DFT results

* polar orthorhombic HfO2 (Pca21), O vacancy paired with F substituting for O (V_O–F_O), lowest formation energy configuration for each q: HSE06 hybrid DFT (remark: not checked against measurements) (0/−1) defect level above the top of the valence band 5.29 eV, pressure coefficient of ε(0/-1) − EV 11 meV/GPa, pressure coefficient of EC − ε(0/-1) -3 meV/GPa